asymmetric 43.1° grain boundary (3 -15 5)/(13 -9 3) (Σ37) in L12 Al3Sc
functional: r2SCAN
excess volume per area: 0.51 Å
shortest Al-Al distance: 2.46 Å
shortest Al-Sc distance: 2.70 Å
shortest Sc-Sc distance: 3.17 Å

the asymmetric 54.0° grain boundary (-2 -11 8)/(-4 -1 2) (Σ63) in fluorite CoSi2
functional: r2SCAN
remark: may depend on the cell's size
excess volume per area: 0.17 Å
shortest Si-Si distance: 2.33 Å
shortest Si-Co distance: 2.17 Å
shortest Co-Co distance: 2.41 Å

the asymmetric 22.6° grain boundary (13 -11 3)/(7 13 -9) (Σ13) in CsCl-type NiAl
functional: r2SCAN
excess volume per area: 0.29 Å
shortest Al-Al distance: 2.58 Å
shortest Al-Ni distance: 2.25 Å
shortest Ni-Ni distance: 2.34 Å

($\bar{2}$ 2 7)/($\bar{5}$ 5 3) asymmetric tilt grain boundary with a 45.0° misorientation about [110] in fcc Cu
functional: r2SCAN
remark: a lower structure may exist; may depend on the cell's size
excess volume per area: 0.19 Å
shortest Cu-Cu distance: 2.32 Å

asymmetric 53° grain boundary (12 -10 -2 3)/(-4 -6 10 13) in hcp Ru
functional: r2SCAN
excess volume per area: 0.25 Å
shortest Ru-Ru distance: 2.32 Å